compound, symmetry, case, method, remark, result
(100) WNb surface, No. 65, thickness t = 6.4 Å, DFT-PBE, -, work function φ 3.80 eV
AlMgB4, No. 71, "neutral missing Mg atom (v_Mg), relative to the pure elements, supercell of 24 atoms", SevenNet-0 (machine-learned potential), -, ΔEf 1.03 eV
(010) AuLa surface, No. 63, thickness t = 17.0 Å, DFT-PBEsol, -, surface energy per unit area 0.81 J m⁻²
ordered Hf0.6Zr0.4N, No. 12, "Sc substituting for Zr (Sc_Zr), substitution level 1/6", DFT-PBE, doubtful, substitutional energy -0.64 eV
MgCdZn2O4, P3m1, -, DFT-PBEsol, -, a 3.311 Å; lattice constant c 10.82 Å; ρ 5.358 g/cm^3; avg. NN distance rNN 1.990 Å; minimum distance between any two atoms 1.958 Å
Cd2PCl, No. 156, "2D sheet, 1 ML", PBE+D3(BJ), -, avg. NN distance rNN 2.549 Å; thickness between the outermost atoms 3.792 Å; a 4.307 Å
PbSnSe2, P4/nmm, "(100) surface, 6.5 Å film", DFT-PBE, -, CBM depth below vacuum 3.97 eV
AgLi2NaCl4, No. 160, -, DFT-PBEsol, -, calculated E_gap 3.03 eV
ordered In0.8Al0.2P0.8As0.2, No. 8, -, LAK, -, calculated largest eigenvalue gap in the neighborhood of the Fermi level 1.538 eV; calculated ε(lowest unoccupied) − ε(highest occupied) 1.538 eV
TiSrSi2, No. 26, -, DFT-PBEsol, -, a 3.668 Å; lattice parameter b 6.670 Å; lattice constant c 7.120 Å
YLa5O9, No. 8, "P substituting for O (P_O) (site 1 of 9), substitution level 1/18", DFT-r2SCAN, -, calculated largest eigenvalue gap in the neighborhood of the Fermi level 2.252 eV; calculated ε(lowest unoccupied) − ε(highest occupied) 0.677 eV
GaAlAs2, Pmn21, "(100) surface, 12.2 Å film", HSE06@PBE, -, CBM depth below vacuum 3.89 eV
NaFeAs, P4/nmm, "W substituting for Na, 1 in 8", SevenNet-l3i5 (machine-learned potential), -, substitutional energy 1.55 eV
ordered In0.5Ga0.5AlO3, No. 146, "neutral Al-on-In antisite (Al_In), 40 atoms/cell", DFT-PBE, -, calculated largest eigenvalue gap in the neighborhood of the Fermi level 3.292 eV; calculated ε(lowest unoccupied) − ε(highest occupied) 3.292 eV
(100) NiAuLi2O4 surface, No. 119, thickness t = 4.3 Å, DFT-r2SCAN, -, calculated E_gap 0.00 eV
PtSnS2Se2, No. 12, "2D sheet, 1 ML", PBE+D3(BJ), -, CBM depth below vacuum 4.72 eV
CdSnTe2, R-3m, "(11-20) surface, 8.9 Å film", optB86b-vdW, -, CBM depth below vacuum 4.42 eV
α-quartz GeO2, P3221, "(0001) surface, 5.8 Å film", HSE06@PBE, -, CBM depth below vacuum 5.98 eV
(100) ordered Cs0.5Rb0.5O surface, No. 44, thickness t = 8.4 Å, PBE+D3, doubtful: it includes the strain energy of another functional's geometry, surface energy per unit area 0.50 J m⁻²
Cu3Pt, No. 10, -, MACE-MPA-0 (machine-learned potential), -, cell volume per atom 13.0 Å3/atom
(11-20) hexagonal La2O2S surface, -, thickness t = 8.0 Å, WC, -, E_vac − E_VBM 3.94 eV
Si4Ge3C, P-43m, "neutral Ge-on-C antisite, 64-atom cell, from the pure elements", DFT-r2SCAN, -, ΔEf -1.56 eV
BiSb3Se4Te2, No. 6, -, PBE+D3(BJ), -, lowest q = 0 optical phonon frequency ν_opt (minus sign if imaginary) 37.49 cm^-1
In6PAs5, No. 156, "neutral missing In atom (v_In) (site 1 of 6), relative to the pure elements, supercell of 36 atoms", DFT-PBEsol, doubtful: it includes the strain energy of another functional's geometry, ΔEf 3.31 eV